Calculated properties

r²SCAN+U gives PdNiCs$_2$Cl$_6$ (space group Fm$\bar{3}$m) a formation energy from the elements of -1.41 eV per atom.